compound; space group; case; functional; result
ordered Hf0.5Zr0.5O2; Pc; (Sr_Hf + Ta_Hf) complex, polar orthorhombic phase, Hf and Zr in alternate (001) planes, charge -2, spin 1/2, about C1 symmetry, nucleus: O with 1 Ta at 2.02 Å, 2 Zr at 2.09 to 2.19 Å and 1 Sr at 2.48 Å, 2.02 Å from the atom with the most spin; DFT-HSE06; "isotropic hyperfine parameter a for ¹⁷O 3.22 MHz; A_dip(¹⁷O) (A∥ = A_iso + 2A_dip) -2.42 MHz; ¹⁷O nuclear quadrupole coupling e²Qq/h 1.23 MHz; η_EFG 0.84; integrated spin magnetization in the atom's Voronoi volume 0.023 electrons; p-projected spin magnetization within the atom's PAW sphere -0.002 electrons"
monoclinic HfO2; -; (Si_Hf + Cu_i) complex, charge +2, spin 1/2, about C1 symmetry, nucleus: O with 1 Cu at 1.92 Å and 3 Hf at 2.13 to 2.17 Å, 1.92 Å from the atom with the most spin; DD-PBE0 on HSE06 geometries; "isotropic hyperfine parameter a for ¹⁷O -26.9 MHz; A_dip(¹⁷O) (A∥ = A_iso + 2A_dip) -13.8 MHz; ¹⁷O nuclear quadrupole coupling e²Qq/h -2.84 MHz; integrated spin magnetization in the atom's Voronoi volume 0.073 electrons"
monoclinic ZrO2; P2_1/c; Ir_Zr center, charge +3, spin 2, about C1 symmetry, nucleus: O with 1 Ir at 1.98 Å and 3 Zr at 2.21 to 2.46 Å, 1.98 Å from the atom with the most spin; DFT-HSE06; "isotropic hyperfine parameter a for ¹⁷O -3.67 MHz; A_dip(¹⁷O) (A∥ = A_iso + 2A_dip) -2.91 MHz; ¹⁷O nuclear quadrupole coupling e²Qq/h -4.87 MHz; η_EFG 0.20; integrated spin magnetization in the atom's Voronoi volume 0.137 electrons; N_s↑ − N_s↓ in the atom's PAW sphere 0.003 electrons"
α-Al2O3; R-3c; F on O's site next to N on O's site, charge +1, spin 1/2, about C1 symmetry, nucleus: O with 4 Al at 1.87 to 1.97 Å, 2.65 Å from the atom with the most spin; DD-PBE0 on HSE06 geometries; "isotropic hyperfine parameter a for ¹⁷O -5.22 MHz; A_dip(¹⁷O) (A∥ = A_iso + 2A_dip) -3.41 MHz; ¹⁷O nuclear quadrupole coupling e²Qq/h 2.51 MHz; integrated spin magnetization in the atom's Voronoi volume 0.017 electrons"